Computed values

We ran optB88-vdW//rev-vdW-DF2 on MoH2(EtCp)2 adsorbed on Mo(110) precovered with 9.1 H per nm² (slab cell with a surface area of 1.75 nm²) (remark: the same calculation in rev-vdW-DF2 missed its lab check on clean surfaces; an adsorbate's ring lies on the surface, and has nearly left its metal) and found that its adsorption energy (negative if bound) is -4.23 eV. When an O atom (bonded to 2 In and 2 Zn; 3.87 Å from the defect) at an O vacancy (charge +2; the missing O was bonded to 2 In, 1 Ga and 1 Zn; nearest metals Zn at 2.0 Å, Ga at 2.5 Å, In at 2.6 Å, In at 2.7 Å and Ga at 2.8 Å) in amorphous InGaZnO_x (In/Ga/Zn molar ratio 2/1/2) is calculated with HSE06 on r²SCAN geometries (remark: such values missed their lab check; a learned potential made the glass), the quadrupole coupling C_Q of ¹⁷O is -3.00 MHz. When an O atom (of a hydroxyl; neighbours Ga at 1.91 Å (which has 6 O), Ga at 2.13 Å (4 O), Ga at 2.18 Å (5 O); H at 0.978 Å; 0.98 Å from the defect) at interstitial H (charge -1; as a hydroxyl; nearest metals Ga at 2.2 Å, Ga at 2.3 Å, Ga at 2.3 Å, Ga at 2.6 Å and Ga at 2.7 Å) in amorphous In-Ga oxide (In:Ga = 1:5) is calculated with HSE06 ΔSCF on r²SCAN geometries (remark: a learned potential made the glass; metals trap two of the electrons, and in HSE06 such forms are almost never as stable as charge +1; includes a lasting rearrangement of the glass; without the cell's charged background, about 0.2 eV higher per unit of positive charge), the core-level O 1s binding-energy shift (relative to its element's mean in the defect-free film) is 0.31 eV. When interstitial O in rhombohedral Bi2Te3 [R-3m] is calculated with r²SCAN+rVV10 with HSE06 band edges (remark: a lower state may be missing; spin-orbit coupling matters here, and is left out; this method missed its lab check), the transition level above valence band (0/-2) is 0.50 eV and the transition level below conduction band (0/-2) is 0.34 eV. We ran harmonic transition-state theory on rev-vdW-DF2 on the reaction Al(CH3)2Cl* → Al(CH3)2* + Cl* on Al-terminated NiAl(100) (remark: this method missed its lab check on barriers; it probably has a faster way to split) and found that its log10 of the forward rate constant in s⁻¹ (200 °C) is 11.1, its log10 of the forward rate constant in s⁻¹ (300 °C) is 11.4, its log10 of the forward rate constant in s⁻¹ (400 °C) is 11.6, its log10 of the backward rate constant in s⁻¹ (300 °C, per site at unit coverages) is 9.5 and its log10 of the reaction probability per collision from the gas (300 °C) is 0.0. We ran r²SCAN on Os in solid solution in Mo3Si (trimolybdenum silicide) [#223] (rich limits from the elemental reference phases or the onset of spontaneous vacancy formation, neglecting secondary compound phases) (remark: this method missed its lab check; this route is in doubt) and found that its equilibrium activation energy of diffusion by Mo vacancies, from its most stable site (Mo-rich) is 5.16 eV and its equilibrium activation energy of diffusion by Mo vacancies, from its most stable site (Si-rich) is 4.38 eV. We ran r²SCAN+rVV10//rev-vdW-DF2 on EtCp adsorbed on Si-terminated NiSi2(111) precovered with 13.0 Si per nm² (slab cell with a surface area of 1.15 nm²) (remark: the same calculation in rev-vdW-DF2 missed its lab check on clean surfaces) and found that its formation energy (against CH4(g) and H2(g)) is 6.81 eV and its change in adsorption energy from the clean surface (positive if weaker) is -0.16 eV. We ran LC-ωPBE + transition-state theory with a kT/h prefactor on an As dangling bond (backed by one Al, one Ga and one In) near the interface of Al2O3 on As-terminated In0.5Ga0.5As(001) (1.1 Å into the In0.5Ga0.5As from interface 1, the upper As-terminated (001) face of In0.5Ga0.5As against Al2O3, total charge 0, reaction: among the atoms of As• + NH3, a step that breaks As-As and N-H and forms As-H and As-N) (remark: one path at one site in one model; a more direct path may be much lower; an end point may not be fully relaxed; not checked against measurements) and found that its log10 of the zero-point-corrected forward rate per second (at 125 °C) is -0.2, its log10 of the zero-point-corrected forward rate per second (at 400 °C) is 5.4, its log10 of the zero-point-corrected reverse rate per second (at 125 °C) is 6.3 and its log10 of the zero-point-corrected reverse rate per second (at 400 °C) is 9.2. When the Ag_Hf defect in ordered Hf0.5Zr0.5O2 [#7] (polar orthorhombic phase, Hf and Zr in alternate (001) planes, charge 0, spin 1/2, about C1 symmetry, nucleus: O with 2 Zr at 2.09 to 2.10 Å, 1 O at 2.20 Å, 1 Ag at 2.53 Å and 1 Hf at 2.69 Å, with the most spin) is calculated with HSE06, the principal ¹⁷O hyperfine value (smallest in size) is 48.3 MHz, the principal ¹⁷O hyperfine value (middle in size) is 49.5 MHz, the principal ¹⁷O hyperfine value (largest in size) is -228 MHz and the core-polarization part of the isotropic ¹⁷O hyperfine coupling is 80.0 MHz. We ran HSE06 on r²SCAN geometries on an In atom (bonded to 6 O; to 5 O without the defect; 3.42 Å from the defect) at an O vacancy holding two H (charge +2; as one H on metal and a hydroxyl; the missing O was bonded to 3 In; nearest metals In at 2.2 Å, In at 2.3 Å, In at 2.4 Å, In at 3.2 Å and In at 3.2 Å) in In2O3 (amorphous) (remark: such values missed their lab check, which had only other elements; a learned potential made the glass) and found that its quadrupole coupling C_Q of ¹¹⁵In is 301 MHz. When diffusion of the Si self-interstitial along the coincidence interface of C54 TiSi2(001) with Ti-terminated TiN(111) (surface unit cell ratio 7:19, rotation angle 4.2°, TiN strain -3.1% and -3.6%, axis convention a < b < c) is calculated with PBEsol (remark: the same calculation in r2SCAN missed its lab check; an idealized interface; not relaxed in its magnetic state; the interface was relaxed in a higher electronic state), the segregation energy from the same defect in bulk TiSi2 (negative if bound) is -2.38 eV. When a Ga atom (bonded to 4 O; to 5 O without the defect; 2.10 Å from the defect) at an O vacancy (charge +2; the missing O was bonded to 1 Ga and 3 Zn; nearest metals Ga at 2.1 Å, Zn at 2.7 Å, Zn at 2.8 Å, Zn at 2.9 Å and Ga at 3.2 Å) in amorphous Ga-Zn oxide (Ga:Zn = 1:1) is calculated with HSE06 on r²SCAN geometries (remark: such values missed their lab check; a learned potential made the glass; includes a lasting rearrangement of the glass), the quadrupole coupling C_Q of ⁷¹Ga is 23.5 MHz.